{"formula": "FeB-type TiSi", "sg": "Pnma", "xc": "WC", "D(E) averaged from about 0.4 eV below to about 0.4 eV above E_F [states/eV per atom]": 0.417}